Computed values

r²SCAN run on Sr₆CaHfB₆O₁₉ (P1, triclinic), treated as non-magnetic finished: E_form = -3.0 eV per atom
HSE run on Y₂CaO₄ (Pnma, orthorhombic) finished: calculated bandgap = 5.4 eV
the study of adsorption in HSE06 (starting from r2SCAN's structures) run on AlGd₃O (Pm-3m, cubic), (100) surface plane finished: energy of adsorption of CO from the Heyd–Scuseria–Ernzerhof (HSE06) functional = -3.30 eV
r²SCAN run on PuPdAl (Imma) finished: calculated bandgap = 0.0 eV
HSE run on Hg₃Te₂S (Cc, monoclinic) finished: calculated bandgap = 0.0 eV
r²SCAN run on YNi3Sn2 (P-62m) finished: shear modulus μ = 40 GPa, elastic modulus (E) = 108 GPa
r2SCANh run on Ga₂₄In₇PbN₃₂ (P-43m, cubic) finished: average volume per atom = 12 A^3/atom
r²SCAN run on TaCuRb₂Se₄ (Fddd, orthorhombic) finished: mass density = 4.81 g cm⁻³, energy above the convex hull of competing phases = -11 meV atom⁻¹, cohesive energy = 4.07 eV per atom
r2SCAN+rVV10 run on KCu2VSe4 (Ama2), (010) surface finished: ionization potential (IP) = 4.4 eV
r²SCAN run on GaCo₂Y₂ (Immm, orthorhombic), treated as non-magnetic finished: average volume per atom = 18 A^3/atom
r2SCAN+rVV10 run on Au₂La₄O (Fd-3m, cubic) finished: bulk modulus B_0 = 69 GPa
r²SCAN run on CrN₂ (P6₃/mmc, hexagonal), boron in an interstitial position (remark: with the framework broken) finished: binding energy for single-B insertion = -4.32 eV
r2SCAN+rVV10 run on GaBi2Te (P4/mmm) finished: shear modulus μ = 20 GPa, elastic modulus (E) = 54 GPa
r²SCAN run on WYN₂ (Pnma, orthorhombic), neutral vacant nitrogen site, at the N-rich extreme finished: E_f = 2.3 eV
r2SCAN+rVV10 run on half-Heusler MgLiSb (F-43m, cubic), neutral vacant magnesium site finished: total magnetic moment change ΔM upon vacancy formation = 0.00 μB
r²SCAN run on NiTh₂P₂ (P6₃/mmc, hexagonal) finished: average volume per atom = 21 A^3/atom